First-principles data

## hydroxylated m-HfO2(-111) slab with 2.3 singly coordinated and 2.3 bridge-bonded OH groups per nm² of surface, surface Hf atom (bonded to 6 O, and to Si of the adsorbate; 1.5 Å below the adsorbate-free surface's top heavy atom) beside intact adsorbed SiH2, surface coverage 0.76 nm⁻²
HSE06 ΔSCF on r2SCAN+rVV10 geometries results
remark: its lab check passed, but had no case like this; less sure for a transition metal in a compound
ΔBE(Hf 4f7/2) vs. the substrate peak: -0.41 eV